r²SCAN+SOC predicts that TaHfGe [#129] has a density of states within about 0.2 eV of the Fermi energy of 0.368 states/eV per atom.